{"compound": "(101)-oriented α-cristobalite SiO2 with 4.9 single surface silanol groups per square nanometer", "system": "etch step (*O)3Ge(OH) + HF(g) → (*O)3GeF + H2O(g) (HF replacing OH; Ge in place of the reacting Si atom), computational cell spanning 1.63 nm² in the surface plane", "method": "HSE06-D3(BJ)//r²SCAN+rVV10", "computed gap of the thin slab with its surface states (before the step) [eV]": 7.52, "highest occupied level of the slab (before the step, relative to vacuum) [eV]": -9.22, "lowest unoccupied level of the slab (before the step, relative to vacuum) [eV]": -1.70, "computed gap of the thin slab with its surface states (at the transition state) [eV]": 7.28, "computed gap of the thin slab with its surface states (after the step, with any gaseous product gone) [eV]": 7.53, "highest occupied level of the slab (after the step, with any gaseous product gone, relative to vacuum) [eV]": -9.20}
{"compound": "Cl/Si(100)-(2×1) with Cl-Si-Si-Cl dimers", "system": "etch step (*Ge)2(*SiCl)SiCl + HCl(g) → (*Ge)(*SiCl)SiCl2 + *GeH (HCl breaking the Si-Ge back bond; Ge in place of two of the site's Si neighbours), computational cell spanning 1.18 nm² in the surface plane", "method": "HSE06-D3(BJ)//r²SCAN+rVV10", "remark": "its k-points omit Γ, so the gap may be too wide", "computed gap of the thin slab with its surface states (before the step) [eV]": 1.95, "highest occupied level of the slab (before the step, relative to vacuum) [eV]": -6.48, "lowest unoccupied level of the slab (before the step, relative to vacuum) [eV]": -4.54, "computed gap of the thin slab with its surface states (at the transition state) [eV]": 1.94, "computed gap of the thin slab with its surface states (with the products adsorbed) [eV]": 2.03}